PET-OMAD-S (machine-learned potential) run on GaAlPSb [#25] finished: elastic Debye temperature = 322.3 K